Simulation summary

r2SCAN+D3(BJ)+SOC run on GaIn7As6Sb2 (space group Pm), Hg substituting for In (site 4 of 7), 7.14% Hg finished: calculated energy gap between occupied and unoccupied states = 0.000 eV
HSE run on AuSnAs (space group P1), neutral Sn-on-As antisite, 36-atom cell finished: calculated energy gap between occupied and unoccupied states = 0.000 eV
B1WC run on BiZnSrSb (space group C2/m), neutral Sr vacancy, 32-atom cell finished: calculated energy gap between occupied and unoccupied states = 0.000 eV
DFT-LDA run on Ge2Bi2S2Te3 (space group R3m), As substituting for Te (next to 3 Ge), 16.7% As finished: calculated energy gap between occupied and unoccupied states = 0.000 eV